H-covered Si(001)-2×1, strained by +3.0% in its plane, reaction H* + H* → H2(g) (recombinative desorption) at neighbouring atoms of two dimers in one row (Si-H and Si-H), 2.51 nm² cell; r²SCAN+rVV10 (remark: this method missed its lab check on barriers); E_a: 2.35 eV; backward barrier from the adsorbed products: 0.13 eV; overall activation energy, largest rise from any state to a later one, with desorption included: 2.35 eV